Computed values

Rb(HF)(H2PO4) in Pna2_1, No. 33 by HSE06 => calculated band gap 7.6 eV
BaSr$_2$Cd$_4$ in Immm by r2SCAN => ε″ (interband, 0.5 eV) 80, ε″ (interband, 0.75 eV) 45, ε″ (interband, 1 eV) 27, ε″ (interband, 1.25 eV) 21, ε″ (interband, 1.5 eV) 16, ε″ (interband, 2 eV) 7.4
SrPdZnSi2 in I-4m2 by r2SCAN => real relative permittivity (n² − k²) at 633 nm 3.9, Im(ε) at 633 nm 9.2
Mn$_3$Al$_4$Si$_2$ in C2 by HSE06 => calculated band gap 0.0 eV
K4AuBr3 in Cmmm by r2SCAN+rVV10 => C$_{44}$ 4.4 GPa, C$_{55}$ 19.7 GPa, C$_{66}$ 4.6 GPa
Na$_4$La$_3$AcSe$_8$ in R$\bar{3}$m by r2SCAN+rVV10 => La-site V$_{zz}$ 3.29 ×10²¹ V/m², EFG asymmetry parameter η at the La site 0.27, unsigned quadrupole coupling constant (QCC) of La 16.4 MHz, highest nuclear quadrupole resonance frequency of lanthanum 3.49 MHz, Ac-site V$_{zz}$ 9.17 ×10²¹ V/m², EFG asymmetry parameter η at the Ac site 0.00
Pd$_2$AgSe in Cmcm by r2SCAN => number of 4d electrons per palladium atom in filled states 9.3, band center ε_4d − E$_F$ of occupied Pd states -2.72 eV, number of 4d electrons per silver atom in filled states 9.8, band center ε_4d − E$_F$ of occupied Ag states -4.35 eV, number of 4p electrons per selenium atom in filled states 4.3, band center ε_4p − E$_F$ of occupied Se states -4.64 eV
BaSmFe$_2$O$_5$ in P4/mmm by r2SCAN+U => spacing between the uppermost valence band and the next one of like spin 1.52 eV
Ag$_2$Sn$_3$Te$_4$ in C2/m by r2SCAN+rVV10 => band gap pressure coefficient -104 meV/GPa, calculated dE_g/d ln V 3.71 eV, calculated direct-gap volume deformation potential a$_V$ 4.26 eV, bulk modulus under hydrostatic loading 35.7 GPa
BiVSbO$_6$ in C2/c by r2SCAN+U => incompressibility 147 GPa
Pt$_5$Cu in C2/m by r2SCAN => elastic shear modulus 73.2 GPa, elastic modulus 200 GPa, transverse contraction ratio 0.37, ρ 19.5 g/cm3, bulk modulus under hydrostatic loading 253 GPa, A$_U$ 0.45
CsPbFe$_2$Cl$_8$ in P$\bar{1}$ by r2SCAN+U+rVV10 => N(E$_F$) 0.63 per eV per atom